Computed values

Calculations on OH(ads) on freestanding ML-MoSe₂ (not dissociated, surface concentration 0.66E14 cm-2) with r2SCAN+rVV10 (remark: at best metastable, as a reacted form is lower in r2SCAN+rVV10) yield a shortest bond from adsorbate O to surface Se of 2.08 Å and a largest change in O-H bond length on adsorption of -0.004 Å.